1. InGaO3 [R32], +2.4% biaxial strain in the (0001) plane, other dimensions held: DFT-PBE (remark: doubtful) hole effective mass (harmonic mean over directions) 2.350 m_e, energy difference ΔE with respect to the unstrained lattice 16.69 meV atom⁻¹
2. Na2H2OS [No. 6], +0.8% uniaxial strain parallel to [001]: DFT (LDA) cell length a 3.465 angstrom, unit cell dimension b 3.777 angstrom, c 6.023 angstrom, volumetric mass density 2.050 g/cm^3, avg. NN distance rNN 1.545 angstrom, min. O–1NN distance 0.979 angstrom
3. ScGaN2 [P3m1], +3.6% shear strain between [11-20] and [0001]: B3LYP calculated minimum direct energy gap 4.034 eV
4. Mg2Tl3As3 [P4mm]: MACE-MPA-0 (machine-learned potential) (remark: doubtful: it relaxed to a cell whose proportions differ from the given one's by over 8%) E_f 0.00 eV/atom
5. TiIn [No. 123]: rSCAN mean density of states in a window of roughly ±0.2 eV centred on EF 0.712 states/eV per atom, mean magnitude of the group velocity on the Fermi surface 4.003 10⁵ m/s
6. Al3AsSb2 [No. 119]: DFT (LDA) elastic constant C13 46.45 GPa, elastic constant C33 89.90 GPa, elastic constant C44 41.08 GPa, VRH Poisson's ratio 0.276, Vickers hardness HV from an empirical formula 4.886 GPa, isotropic aggregate VP 5.012 km s⁻¹
7. calcium trisulfide [No. 25], at 2 gigapascals: LAK (remark: doubtful: the k-mesh, or the interpolation on it, may be too coarse) cell volume per atom 21.3 Å3/atom
8. Pd5InSn [No. 160]: DFT-PBE cell volume per atom 17.9 Å3/atom
9. Li2BiNbO6 [No. 148], at 2 gigapascals: DFT-PBEsol calculated energy gap 1.35 eV
10. PtAu [No. 123], ε_biax = -1% in the (110) plane: DFT-PBEsol min. optical phonon freq. at Γ (imag. as negative) 105.3 cm⁻¹
11. InAlCuO4 [R3m]: SevenNet-l3i5 (machine-learned potential) cell volume per atom 11.5 Å3/atom
12. ZrFeAs [No. 62]: DFT-PBE cell length a 6.486 angstrom, unit cell dimension b 3.912 angstrom, c 7.245 angstrom
13. Ti2GaAl [P4/mmm], +2.25% biaxial strain in the (001) plane: DFT (LDA) min. optical phonon freq. at Γ (imag. as negative) 158.6 cm⁻¹
14. MoSeTe [No. 187]: PBE0@PBE calculated energy gap 1.71 eV
15. lead zirconate titanate 50/50 [No. 99]: DFT-PBE cell length a 4.002 angstrom, c 8.911 angstrom, volumetric mass density 7.557 g/cm^3, avg. NN distance rNN 2.068 angstrom
16. ScInN2 [No. 166], ε_biax = +3% in the (11-20) plane: DFT-r2SCAN min. optical phonon freq. at Γ (imag. as negative) 104.1 cm⁻¹